* BVS₄(100) surface in I-4, no. 82, 10.1 Å thick layer: DFT-PBE (remark: doubtful: it includes the strain energy of another functional's geometry) γ_surf 0.22 J/m2
* hexagonal tungsten mononitride(11-20) surface in P-6m2, no. 187, 7.2 Å thick layer: DFT-r2SCAN γ_surf 1.93 J/m2
* L12 AuCu3 in Pm-3m, (111) surface, 4.3 Å film: DFT-PBE (remark: doubtful: it includes the strain energy of another functional's geometry) γ_surf 1.04 J/m2
* MnPd2Li in Fm-3m, (110) surface, 8.5 Å film: SevenNet-0 (machine-learned potential) γ_surf 1.02 J/m2